{"formula": "V4MgO5", "sg": "C2/m", "xc": "r²SCAN+U", "theoretical density [g/cm³]": 4.59, "signed distance to the hull of all other phases (positive above) [meV/atom]": 181}